First-principles data

formula, symmetry, system, theory, remark, substitution energy E_sub [eV]
BaMg2P2, "I4/mmm, #139", "selenium on the phosphorus site, site fraction 1/18", HSE06, doubtful: it includes the strain energy of another functional's geometry, -0.46
Au6Ag2Zn3, C2/m, "Hg substituting for Ag, 1 in 6", PBEsol, -, 0.29
Mg4Au3Ga, P4/mmm, "Sn substituting for Ga, 1 in 4", PET-OMAD-S (machine-learned potential), -, 0.06
Ga4Al3P7, "R3, #146", "germanium on the phosphorus site (site 3 of 3), site fraction 1/21", MACE-MPA-0 (machine-learned potential), -, 1.17
TiW7, "P-4m2, #115", "niobium on the titanium site, site fraction 1/4", PBEsol, -, 0.19
Pd6Ge2As, "P31m, #157", "lead on the germanium site, site fraction 1/12", r2SCAN+rVV10, doubtful: it includes the strain energy of another functional's geometry, 0.85
Y5NiPb3, P63/mcm, "Co substituting for Ni, 1 in 4", MACE-MPA-0 (machine-learned potential), -, 0.53
ordered CdS0.25Te0.75, "Pmm2, #25", "bismuth on the tellurium site (site 2 of 2), site fraction 1/12", r2SCAN+rVV10, doubtful, 2.13
PdSe2, "Pa-3, #205", "beryllium on the palladium site, site fraction 1/16", r2SCAN+SOC, doubtful: it includes the strain energy of another functional's geometry, 0.27
Ca3AsP2, P-62m, "Ga substituting for As, 1 in 6", HSE06, doubtful: it includes the strain energy of another functional's geometry, 2.15
Zr2WGe2, "P4/mbm, #127", "niobium on the zirconium site, site fraction 1/12", PET-OMAD-S (machine-learned potential), -, 0.93
SnPt3Se8, C2/m, "Sb substituting for Pt (site 1 of 2), 1 in 6", HSE06+D3(BJ), doubtful: it includes the strain energy of another functional's geometry, 1.20
Sr3CaO4, Pm-3m, "S substituting for O (next to 6 Sr), 1 in 16", PBEsol, -, 3.03
NbPt9Zn2, "P4/mmm, #123", "aluminum on the zinc site, site fraction 1/4", PBEsol, -, -1.48
CV2, "P-3m1, #164", "magnesium on the vanadium site, site fraction 1/18", r²SCAN, -, 2.40
NiAs-type TiSe, P63/mmc, "Cu substituting for Ti, 1 in 18", vdW-DF3-opt1, -, 2.33
Nb4Sn3, "I4/mmm, #139", "gallium on the tin site (14-fold site), site fraction 1/15", PBEsol, doubtful, -0.09
blue gold (AuIn2), -, "tungsten on the gold site, site fraction 1/8", PET-OMAD-S (machine-learned potential), -, 3.36
Nb3WMn8, "P3m1, #156", "iron on the manganese site (site 2 of 4), site fraction 1/24", HSE06, doubtful: the cell isn't fully relaxed, -30.17
Mo2C, "P-31m, #162", "iron on the molybdenum site, site fraction 1/18", r²SCAN, -, 0.75
In3AlN3As, "Pm, #6", "tellurium on the arsenic site, site fraction 1/4", HSE06, -, 0.62
TaWS4, Pmmn, "V substituting for Ta, 1 in 4", r2SCAN+D3(BJ), -, 0.70
Cd2HfSnO6, R3, "Bi substituting for Sn, 1 in 4", r2SCAN+rVV10, doubtful: it includes the strain energy of another functional's geometry, 3.29
pseudobrookite-type Al2TiO5, -, "zinc on the titanium site, site fraction 1/6", vdW-DF2, doubtful: it includes the strain energy of another functional's geometry, 8.92
wurtzite CdSe, -, "rhenium on the cadmium site, site fraction 1/18", LDA, doubtful: it includes the strain energy of another functional's geometry, 4.42
ilmenite NiTiO3, -, "scandium on the titanium site, site fraction 1/8", HSE06, not the ground state; doubtful: it includes the strain energy of another functional's geometry, 2.14
In4Al3As6Sb, "Cm, #8", "zinc on the indium site (site 1 of 4), site fraction 1/12", HSE06, doubtful: it includes the strain energy of another functional's geometry, 0.77
CuHg2GaTe4, I-42m, "Pb substituting for Cu, 1 in 4", rev-vdW-DF2, doubtful: it includes the strain energy of another functional's geometry, 0.82
TaSi2, "P3212, #153", "antimony on the tantalum site, site fraction 1/9", optB86b-vdW, doubtful: it includes the strain energy of another functional's geometry, 5.37
Ti6Pb2O, P-3m1, "Sn substituting for Pb, 1 in 6", r2SCAN+SOC, -, -0.80
TaOCl2Br, C2/m, "S substituting for Cl (2-fold site), 1 in 12", r2SCAN+D3(BJ), -, 2.37
Ba3Sr2In4, "P-3m1, #164", "potassium on the strontium site, site fraction 1/8", HSE06, doubtful: it includes the strain energy of another functional's geometry, 0.96